Simulation summary

## TiSiO4 [Pnc2], neutral O vacancy (next to 1 Si and 2 Ti), 24-atom cell, from the pure elements
GGA-PBE results
formation energy: 5.5 eV